DFT results

According to SOGGA, MgZnCdSe3 (magnesium zinc cadmium selenide) (#1) has a formation energy of -0.75 eV per atom.

At the HSE06+D3(BJ) level, Bi2S2Te (C2/m) (+1.5% uniaxial strain along [100], other dimensions held) shows a calculated smallest direct gap of 1.708 eV, an energy relative to the unstrained cell of 1.792 meV/atom and a uniaxial stress, positive in tension of 1.369 GPa.

According to PET-MAD-S 1.6 (machine-learned potential), TiV3 intermetallic (#129) has an elastic constant C44 of 17.99 GPa, a Poisson's ratio (Hill average) of 0.404, a longitudinal speed of sound in a polycrystal of 4.999 km/s, a transverse speed of sound in a polycrystal of 2.010 km/s and an elastic Debye temperature of 278.4 K.

According to PBEsol, LaGe5 (lanthanum germanide) (#71) (+0.75% isotropic strain within the (100) plane) has a lowest optical phonon at the zone centre (negative if imaginary) of 79.30 cm⁻¹.

At the HSE06 level, ZrNbCSi (#164) (using the ZrNbCGe cell parameters) shows a calculated band gap of 0.00 eV.

At the PET-OMat-S (machine-learned potential) level, MnSiO3 (#148) (using the MnGeO3 cell parameters) shows a lowest optical phonon at the zone centre (negative if imaginary) of 132.6 cm⁻¹.

At the SevenNet-0 (machine-learned potential) level, Cs2AuCuSe2 (cesium gold copper selenide) (#12) shows a volume of 38.5 Å³ per atom.

According to PBEsol+U+SOC, ordered Sr5Mg0.5Cd0.5 (#139) (using the Ca10MgCd cell parameters) has a density of states within about 0.4 eV of the Fermi level of 1.155 states/eV per atom.

At the PBEsol level, TiGeTe4 (P21212) (remark: doubtful: the cell and its end members may not have kept one structure) shows an energy of mixing from GeTe2 and TiTe2 in the Pbcn structure of 9.018 meV/atom.

According to r2SCAN, TaAu intermetallic (#129) has a density of 17.83 g/cm³, a mean distance to the nearest neighbour of 2.876 Å, a lattice constant a of 2.876 Å, a lattice constant c of 8.510 Å and a mean distance from the Ta site to its 12 nearest neighbours of 2.923 Å.

At the SG4 level, TiAlN2 (titanium aluminum nitride) (#141) shows a calculated band gap of 0.00 eV.

At the PET-MAD-S 1.6 (machine-learned potential) level, KCdI2Br (#123) shows a formation energy of -1.27 eV per atom.